trigonal NbW₂SnS₈ in P3m1, neutral S vacancy (site 1 of 8), supercell size: 36 atoms / r2SCAN / density of states within about 0.4 eV of the Fermi level 0.259 states/eV per atom
hexagonal Sb₂Te / MS-PBEl / density of states within about 0.4 eV of the Fermi level 0.171 states/eV per atom